DFT results

- ferroelectric LiTaO₃, substitutional Cu on the Ta site: DD-RSH-CAM nearest-neighbor Cu-O distance (charge state -3) 2.01 Å, off-centre displacement of the Cu atom at charge -3 0.10 Å, nearest-neighbor Cu-O distance (charge state -4) 2.13 Å, off-centre displacement of the Cu atom at charge -4 0.10 Å
- ordered inverse spinel Zn₂SnO₄ [P4₁22], Cu interstitial: DD-RSH-CAM nearest-neighbor Cu-O distance (charge state +3) 1.93 Å, nearest-neighbor Cu-O distance (charge state +2) 1.94 Å, nearest-neighbor Cu-O distance (charge state +1) 1.82 Å